Task: estimate the HSE06 result for triclinic Mg2Zn5CdSe8 in P1, No. 1 (dopants close together).
Answer: minimum distance between the two cadmium atoms 4.210 angstrom

Task: estimate the DD-r²SCANH result for the neutral Ni self-interstitial (Ni_{i}) in rhombohedral NiCdF6 in R-3, No. 148 (simulation box of 32 atoms).
Answer: calculated max. energy gap near EF 2.359 eV, calculated gap between the highest occupied and lowest unoccupied levels 0.000 eV, total magnetization of the cell 4 μ_B and largest local magnetic moment (spin contribution) 1.770 μ_B